C diffusion along the Σ9 (114)[1-10] STGB in bcc Mo | RPBE (remark: the same calculation in r2SCAN missed its lab check) | segregation energy from its most stable site in bulk Mo (negative if bound): -2.50 eV